DFT results

At the r²SCAN level, AuCuAl (Ama2) shows an electron-phonon coupling constant λ of 0.324 and an electron MFP at 300 K of 14.83 nm.